Simulation summary

With PBEsol, we obtain for EuLi2GeS4 (I-42m, No. 121) a calculated least direct gap of 0.11 eV.